Computed values

We ran WC on SrCdSn2O6 (strontium cadmium tin oxide) (R3) (remark: doubtful: it includes the strain energy of another functional's geometry) and found that its excess enthalpy over a mechanical mixture of R-3 CdSnO3 and R-3 SrSnO3 is -2.989 meV/atom.